{"formula": "orthorhombic PtPd4Sr", "sg": "Cmmm", "xc": "r²SCAN+rVV10", "remark": "doubtful: it includes the strain energy of another functional's geometry", "energy of mixing from SrPt5 and SrPd5 in the P6/mmm structure [meV/atom]": -19.48}